DFT results

- amorphous InGaZnO4 with a low mass density of 5.24 g cm⁻³, In atom (bonded to 6 O; 3.09 Å from the defect) at interstitial H (charge +1; as a hydroxyl; nearest metals Ga at 2.5 Å, Zn at 2.5 Å, Zn at 2.9 Å, In at 3.1 Å and In at 3.4 Å): HSE06 on r2SCAN geometries (remark: such values missed their lab check, which had only other elements; a learned potential made the glass; the sign means little, as η is near 1) quadrupole coupling constant C_Q of ¹¹⁵In -185 MHz